Calculated properties

Task: estimate the r²SCAN result for TiTa2Cr (space group #123).
Answer: lowest Γ-point phonon frequency excluding acoustic modes (imaginary reported as negative) 68.93 cm⁻¹

Task: estimate the r²SCAN result for LaAuSe2 (space group C2/m) (-2% biaxial strain in the (001) plane).
Answer: lowest Γ-point phonon frequency excluding acoustic modes (imaginary reported as negative) 41.21 cm⁻¹, mean electronic dielectric constant ε∞ 7.118 and direction-averaged n(0) 2.668

Q: What does HSEsol+SOC give for MgHg7SSe7 (space group #156) (fixed MgCd7SSe7 cell) (remark: doubtful: the gap is so narrow that the bands may be crossed or inverted)?
A: The calculated minimum vertical band gap is 0.075 eV.

Q: What does PBEsol give for In2GaAl3Sb6 (space group #156)?
A: The lowest Γ-point phonon frequency excluding acoustic modes (imaginary reported as negative) is 25.40 cm⁻¹, the direction-averaged lattice contribution to the thermal conductivity at 300 K is 9.807 W/(m K), the phonon thermal conductivity κph in the plane normal to c at 300 K is 11.73 W/(m K) and the directionally averaged lattice thermal conductivity at 300 K without isotope scattering is 9.911 W/(m K).